When the Mo monomer on Ru(0001) with a quarter of the first-layer atoms replaced by In is calculated with transition-state theory on PBEsol (remark: not checked against measurements; the added element's arrangement is assumed), the hopping rate per path in the easiest direction at 25 °C is 4.6e-24 s⁻¹, the hopping rate per path in the easiest direction at 100 °C is 7.6e-17 s⁻¹, the hopping rate per path in the easiest direction at 250 °C is 1.3e-08 s⁻¹ and the hopping rate per path in the easiest direction at 400 °C is 0.00046 s⁻¹.
We ran transition-state theory on PBEsol with r2SCAN+rVV10's prefactor on a single Mo adatom on one layer of pseudomorphic Zn on Cu(111) (remark: not checked against measurements; functionals disagree on its spin; the added element's arrangement is assumed) and found that its hopping rate per path in the easiest direction at 25 °C is 84000 s⁻¹, its hopping rate per path in the easiest direction at 100 °C is 2.6e+06 s⁻¹, its hopping rate per path in the easiest direction at 250 °C is 1.3e+08 s⁻¹ and its hopping rate per path in the easiest direction at 400 °C is 1.1e+09 s⁻¹.
We ran transition-state theory on r2SCAN+rVV10 on the Cu monomer on W(110) with a quarter of the first-layer atoms replaced by Pb (remark: not checked against measurements; the added element's arrangement is assumed) and found that its hopping rate per path in the easiest direction at 25 °C is 0.0071 s⁻¹, its hopping rate per path in the easiest direction at 100 °C is 7.5 s⁻¹, its hopping rate per path in the easiest direction at 250 °C is 21000 s⁻¹ and its hopping rate per path in the easiest direction at 400 °C is 1.7e+06 s⁻¹.
We ran transition-state theory on PBEsol on one adsorbed Cu atom on an Mo(100) substrate (remark: the same calculation in r2SCAN+rVV10 missed its lab check on barriers) and found that its hopping rate per path in the easiest direction at 25 °C is 0.045 s⁻¹, its hopping rate per path in the easiest direction at 100 °C is 29 s⁻¹, its hopping rate per path in the easiest direction at 250 °C is 45000 s⁻¹ and its hopping rate per path in the easiest direction at 400 °C is 2.7e+06 s⁻¹.
We ran transition-state theory on PBEsol with r2SCAN+rVV10's prefactor on a single Ir adatom on Ir(111) under 3% biaxial tensile strain (remark: not checked against measurements) and found that its hopping rate per path in the easiest direction at 25 °C is 0.44 s⁻¹, its hopping rate per path in the easiest direction at 100 °C is 170 s⁻¹, its hopping rate per path in the easiest direction at 250 °C is 150000 s⁻¹ and its hopping rate per path in the easiest direction at 400 °C is 6.6e+06 s⁻¹.
We ran transition-state theory on r2SCAN+rVV10 with RPBE's prefactor on one adsorbed S atom on an Co(0001) substrate (remark: this method missed its lab check on barriers; only a scale, as the barrier is under 3 kT) and found that its hopping rate per path in the easiest direction at 400 °C is 3.2e+11 s⁻¹.